Computed values

Ba2RuVO6 (P4/mmm, #123), uniaxially strained by +1% along [110] by MACE-MPA-0 (machine-learned potential) -> E_strain 0.755 meV atom⁻¹, stress along the uniaxial loading direction (positive for tension) 1.839 GPa
galaxite (MnAl2O4), under biaxial strain of -2.4% in the (001) plane, other dimensions fixed by SevenNet-0 (machine-learned potential) -> E_strain 15.74 meV atom⁻¹, mean in-plane stress (negative in compression) -10.85 GPa
Si3Ge2Sn (P3m1, #156), (0001)-plane biaxial strain: +2.4% by PET-OMat-S (machine-learned potential) -> E_strain 11.96 meV atom⁻¹, mean in-plane stress (negative in compression) 3.170 GPa
BN (P-6m2, #187), under biaxial strain of +4.5% in the (0001) plane, other dimensions fixed by r2SCAN+rVV10 -> E_strain 111.9 meV atom⁻¹, mean in-plane stress (negative in compression) 41.53 GPa
Cs2YAgF6 (Fm-3m), +4.5% biaxial strain in the (110) plane by PET-MAD-S 1.6 (machine-learned potential) -> E_strain 12.37 meV atom⁻¹, mean in-plane stress (negative in compression) 2.135 GPa
HfPtS2Se2 (P3m1, #156), uniaxially strained by -1% along [1-100] by MACE-MPA-0+D3(BJ) (machine-learned potential) -> E_strain 0.734 meV atom⁻¹, stress along the uniaxial loading direction (positive for tension) -1.102 GPa
cubic perovskite SrCoO3 (Pm-3m, #221), (001)-plane biaxial strain: -1.6% by PET-OMat-S (machine-learned potential) -> E_strain 2.561 meV atom⁻¹, mean in-plane stress (negative in compression) -2.407 GPa
low-cristobalite GaPO4, uniaxially strained by +1.6% along [010] by GGA-PBEsol -> E_strain 0.382 meV atom⁻¹, stress along the uniaxial loading direction (positive for tension) 0.521 GPa